Simulation summary

We ran HSE06 on the N(O) defect in monoclinic hafnium oxide (P21/c, No. 14) (O sublattice position coordinated by 3 Hf atoms, mean separation 2.08 Å, total spin magnetization 0 μB (charge state +5), 1 μB (charge state +4)) (remark: it has rearranged away from the named sites; an unsure charge correction; the host also self-traps holes; such barriers missed their lab check, and real ones can be far lower) and found that its classical h⁺ capture barrier (CCD curve crossing, q_initial = +4) is 0.14 eV and its Marcus barrier height for hole trapping at the defect with charge +4 is 0.13 eV.
When the P(Si) defect in beta-silicon nitride (total magnetic moment 0 μB for q = +1 and 1 μB for q = 0) is calculated with HISS (remark: one charge is never the lowest (negative U); such barriers missed their lab check, and real ones can be far lower), the classical h⁺ capture barrier (CCD curve crossing, q_initial = 0) is 1.44 eV.